hexagonal HgTe (P6$_3$/mmc), at 1 GPa
functional: PBEsol
density: 8.337 g/cm^3
(V − V$_0$)/V$_0$: -2.772 %
observed: HgTe (F-43m) at ambient pressure: density 8.079 g/cm³ (single crystal, 290 K)

cubic LaNa₂O₆Ru (Fm3̄m, no. 225)
functional: r2SCAN
density: 4.253 g/cm^3
average nearest-neighbor distance ⟨d$_{NN}$⟩: 2.139 angstrom
a: 8.418 angstrom
Na-site bond length averaged over the 12 nearest neighbours: 2.985 angstrom

orthorhombic Hf$_2$Ag (Cmmm)
functional: PBEsol
density: 13.14 g/cm^3
average nearest-neighbor distance ⟨d$_{NN}$⟩: 2.966 angstrom
a: 4.232 angstrom
unit-cell parameter b: 12.91 angstrom
c-axis length: 4.298 angstrom
Hf-site bond length averaged over the 12 nearest neighbours: 3.031 angstrom

Li2BeSiTe4 (P1)
functional: PBEsol
density: 4.125 g/cm^3
average nearest-neighbor distance ⟨d$_{NN}$⟩: 2.458 angstrom
a: 7.244 angstrom
unit-cell parameter b: 7.325 angstrom
c-axis length: 8.876 angstrom

orthorhombic VPdPt (Fddd)
functional: r2SCAN
density: 13.70 g/cm^3
average nearest-neighbor distance ⟨d$_{NN}$⟩: 2.673 angstrom
a: 5.453 angstrom
unit-cell parameter b: 7.517 angstrom
c-axis length: 16.68 angstrom

Au2CdSiS4 (I-42m)
functional: PBEsol
density: 6.453 g/cm^3
average nearest-neighbor distance ⟨d$_{NN}$⟩: 2.282 angstrom
a: 5.578 angstrom
Au-site bond length averaged over the 4 nearest neighbours: 2.465 angstrom

cubic BiTe (Fm$\bar{3}$m)
functional: PBEsol
density: 8.580 g/cm^3
average nearest-neighbor distance ⟨d$_{NN}$⟩: 3.194 angstrom
a: 6.387 angstrom
Bi-site bond length averaged over the 6 nearest neighbours: 3.194 angstrom
observed: a = 6.47 Å (halite, 298 K); BiTe (tsumoite, P-3m1): density 8.23 g/cm³ (calculated from X-ray cell)

monoclinic ordered NiSe$_{1.5}$S$_{0.5}$ (C2/m), C2/m order with 33% unlike pairs
functional: r2SCAN+D3(BJ)
density: 6.200 g/cm^3
average nearest-neighbor distance ⟨d$_{NN}$⟩: 2.325 angstrom
a: 11.52 angstrom
unit-cell parameter b: 3.496 angstrom
c-axis length: 11.51 angstrom
β angle of the conventional unit cell: 116.7 degrees

tetragonal PbIn$_2$Te$_4$ (I422)
functional: HSE06
density: 6.474 g/cm^3
average nearest-neighbor distance ⟨d$_{NN}$⟩: 2.910 angstrom
a: 8.271 angstrom
c-axis length: 7.104 angstrom
Pb-site bond length averaged over the 8 nearest neighbours: 3.501 angstrom

orthorhombic CuAlSe$_2$ (Pmm2)
functional: r2SCAN
density: 4.785 g/cm^3
average nearest-neighbor distance ⟨d$_{NN}$⟩: 2.408 angstrom
observed: CuAlSe2 (chalcopyrite, I-42d): density 4.7 g/cm³

monoclinic Zr$_4$Ta$_4$SiGe$_3$ (Pm)
functional: r2SCAN
density: 10.07 g/cm^3
average nearest-neighbor distance ⟨d$_{NN}$⟩: 2.688 angstrom
a: 7.031 angstrom
unit-cell parameter b: 3.663 angstrom
c-axis length: 8.546 angstrom
β angle of the conventional unit cell: 90.20 degrees

orthorhombic Zn$_3$HgS$_3$Se (Amm2)
functional: PBEsol
density: 5.528 g/cm^3
average nearest-neighbor distance ⟨d$_{NN}$⟩: 2.360 angstrom
a: 3.916 angstrom
unit-cell parameter b: 7.868 angstrom
c-axis length: 11.15 angstrom
Zn-site bond length averaged over the 4 nearest neighbours: 2.371 angstrom

trigonal Ca$_3$Ga$_3$Sn$_2$VO$_{14}$ (P321)
functional: r2SCAN
density: 4.692 g/cm^3
average nearest-neighbor distance ⟨d$_{NN}$⟩: 1.946 angstrom
a: 8.251 angstrom
c-axis length: 5.053 angstrom
Ga-site bond length averaged over the 4 nearest neighbours: 1.870 angstrom

tetragonal RuCo$_4$Cu$_4$ (I4/mmm)
functional: r2SCAN
density: 9.426 g/cm^3
average nearest-neighbor distance ⟨d$_{NN}$⟩: 2.467 angstrom
a: 7.579 angstrom
c-axis length: 3.625 angstrom
Co-site bond length averaged over the 12 nearest neighbours: 2.521 angstrom

cubic YCoZn$_4$ (F$\bar{4}$3m)
functional: r2SCAN
density: 7.452 g/cm^3
average nearest-neighbor distance ⟨d$_{NN}$⟩: 2.653 angstrom
a: 7.146 angstrom
Co-site bond length averaged over the 16 nearest neighbours: 2.993 angstrom

Nb2WAl12 (Cm)
functional: r2SCAN
density: 4.663 g/cm^3
average nearest-neighbor distance ⟨d$_{NN}$⟩: 2.645 angstrom
a: 5.314 angstrom
unit-cell parameter b: 17.93 angstrom
c-axis length: 5.263 angstrom
β angle of the conventional unit cell: 99.94 degrees

monoclinic BaSnAs (P2$_1$/m)
functional: r2SCAN
density: 5.586 g/cm^3
average nearest-neighbor distance ⟨d$_{NN}$⟩: 3.003 angstrom
a: 4.462 angstrom
unit-cell parameter b: 4.306 angstrom
c-axis length: 10.48 angstrom
β angle of the conventional unit cell: 102.3 degrees

cubic Pd$_3$In$_7$ (Im$\bar{3}$m), +2.4% uniaxial strain along [001]
functional: r2SCAN
density: 8.561 g/cm^3
average nearest-neighbor distance ⟨d$_{NN}$⟩: 2.795 angstrom
min. Pd–1NN distance: 2.774 angstrom
distance from Pd to its farthest first-shell neighbor: 2.969 angstrom
average transverse strain: -0.620 %

monoclinic Cd$_6$SSe$_2$Te$_3$ (Pm)
functional: PBEsol
density: 5.671 g/cm^3
average nearest-neighbor distance ⟨d$_{NN}$⟩: 2.645 angstrom
a: 7.639 angstrom
unit-cell parameter b: 4.424 angstrom
c-axis length: 10.81 angstrom
β angle of the conventional unit cell: 90.30 degrees

rhombohedral CdTl$_4$P$_4$Se (R3m)
functional: r2SCAN
density: 6.743 g/cm^3
average nearest-neighbor distance ⟨d$_{NN}$⟩: 2.601 angstrom
a: 4.282 angstrom
c-axis length: 52.69 angstrom
Tl-site bond length averaged over the 4 nearest neighbours: 2.623 angstrom

Sc4CoAu2Ga (R-3m)
functional: r2SCAN
density: 8.007 g/cm^3
average nearest-neighbor distance ⟨d$_{NN}$⟩: 2.789 angstrom
a: 4.702 angstrom
c-axis length: 22.83 angstrom
Au-site bond length averaged over the 14 nearest neighbours: 3.065 angstrom

rhombohedral In$_2$CF$_2$ (R$\bar{3}$m)
functional: r2SCAN+D3(BJ)
density: 6.567 g/cm^3
average nearest-neighbor distance ⟨d$_{NN}$⟩: 2.324 angstrom
a: 3.432 angstrom
c-axis length: 20.80 angstrom
In-site bond length averaged over the 6 nearest neighbours: 2.324 angstrom

tetragonal AgCd$_2$AlS$_4$ (I$\bar{4}$2m)
functional: HSE06
density: 4.326 g/cm^3
average nearest-neighbor distance ⟨d$_{NN}$⟩: 2.372 angstrom
a: 5.825 angstrom
c-axis length: 11.04 angstrom
S-site bond length averaged over the 4 nearest neighbours: 2.485 angstrom

rhombohedral Pb$_5$SnZnS$_7$ (R3m)
functional: r2SCAN
density: 6.853 g/cm^3
average nearest-neighbor distance ⟨d$_{NN}$⟩: 2.807 angstrom
a: 4.100 angstrom
c-axis length: 72.14 angstrom
S-site bond length averaged over the 6 nearest neighbours: 2.934 angstrom